First-principles data

Formula	Space group	System	Functional	Remark	Substitution energy E_sub [eV]
Nb3Te4	P63/m	S substituting for Te (6-fold site), 1 in 16	WC	doubtful: it includes the strain energy of another functional's geometry	-1.35
Ta₇Nb₅	Cmmm, #65	niobium-site molybdenum (site 3 of 3), 1 in 10	vdW-DF-C09	doubtful: it includes the strain energy of another functional's geometry	-0.27
Y₄ZnSe₃	I4/mmm, #139	selenium-site sulfur (site 1 of 2), 1 in 12	MACE-MPA-0 (machine-learned potential)	-	-0.37
AgInSnTe₄	I4̄, #82	tin-site lead, 1 in 5	PBEsol	-	0.53
body-centered cubic V	-	substitutional zinc dopant, 1 in 32	PBEsol	-	0.07
Cd2ZnSSe2	Pm	I substituting for Se (site 3 of 4), 1 in 8	PET-OMat-S (machine-learned potential)	-	0.81
ZrZn₃	P6₃/mmc, #194	zirconium-site tungsten, 1 in 6	PET-MAD-S 1.6 (machine-learned potential)	-	2.64
Ga₄As₃Sb	Pmm2, #25	arsenic-site germanium (site 1 of 2), 1 in 12	SCAN+rVV10	doubtful: it includes the strain energy of another functional's geometry	0.92
Zr₄Co₇Ge₆	Im3̄m, #229	zirconium-site calcium, 1 in 8	AM05	doubtful: it includes the strain energy of another functional's geometry	1.45
YSc4Ir5	P4/mmm	Hf substituting for Sc (8-fold site), 1 in 16	HSE06	doubtful: it includes the strain energy of another functional's geometry	0.09
tetragonal LaVO₄	I4₁/amd, #141	vanadium-site copper, 1 in 6	PBEsol	doubtful	11.23
CaPd2GeSi	I4mm	Al substituting for Si, 1 in 5	PBEsol	-	0.24
SrCaCu₂As₂	P3̄m1, #164	arsenic-site tellurium, 1 in 8	AM05	doubtful: it includes the strain energy of another functional's geometry	0.48
AlN	Fm-3m	Pd substituting for Al, 1 in 27	r²SCAN	-	6.61
InB₂P₂As	P3m1, #156	arsenic-site selenium, 1 in 4	HSE06	-	1.47
HfW3N2	P4mm	O substituting for N (next to 4 Hf and 2 W), 1 in 8	mBEEF	doubtful: it includes the strain energy of another functional's geometry	-1.49
HfCoIn₅	P4/mmm, #123	indium-site cadmium (12-fold site), 1 in 20	rev-vdW-DF2	doubtful: it includes the strain energy of another functional's geometry	-0.28
α-AgGaO₂	R3̄m, #166	silver-site vanadium, 1 in 7	SCAN+rVV10	doubtful: it includes the strain energy of another functional's geometry	0.01
Cu₂ZnSnSe₄	I4̄2m, #121	copper-site zirconium, 1 in 10	BLYP	doubtful: it includes the strain energy of another functional's geometry	-1.29
rock-salt PbTe	Fm-3m	Li substituting for Pb, 1 in 16	MACE-MPA-0 (machine-learned potential)	-	-0.39
Ti₄ZnInN₂	P6̄m2, #187	nitrogen-site boron, 1 in 8	HSE06	-	2.34
CaAgRhH₆	F4̄3m, #216	rhodium-site manganese, 1 in 4	r²SCAN	doubtful: the run may have ended in a false, metastable or unconverged electronic or spin state	2.35
Ta₂WMoN₄	P2/m, #10	tantalum-site bismuth (site 2 of 2), 1 in 8	r²SCAN	-	7.21
Ti6Al2N	P-3m1	Zn substituting for Al, 1 in 6	LDA	doubtful: it includes the strain energy of another functional's geometry	0.61